Computed values

Within PBEsol on HSE06 geometries, a Si dangling bond (backed by three Si, a centre of the Pb family) (charge -1; 1.0 Å into the Si from the interface; nearest its centre are Si at 0.0 Å, Si at 2.3 Å and Si at 2.4 Å) in a stack of nitrided SiO$_2$/Si(001) (remark: atoms' shifts narrowly missed their lab check; one small model of the interface) is found to have an initial-state Si 2p BE with the defect minus that without it, for one atom 3.9 Å from the defect center of -0.38 eV, an initial-state Si 2p BE with the defect minus that without it, for one atom 4.0 Å from the defect center of -0.34 eV and an average initial-state O 1s BE shift due to the defect for 2 atoms 4.0 Å from its center of -0.39 eV.